Simulation summary

| formula | symmetry | method | remark | mixing enthalpy with respect to P-3m1 SnSe<sub>2</sub> and P-3m1 HfSe<sub>2</sub> [meV/atom] |
|---|---|---|---|---|
| trigonal HfSn<sub>3</sub>Se<sub>8</sub> | P-3m1 | r2SCAN meta-GGA | doubtful: it includes the strain energy of another functional's geometry | 44.08 |